Simulation summary

Calculations on SiSiSi(a) → Si2(a) + Si(a) on the Ru(0001) facet with rev-vdW-DF2 (remark: not checked against measurements; an adsorbate's atoms are at most weakly bonded to each other) yield an energy of reaction with all species adsorbed separately of -0.05 eV.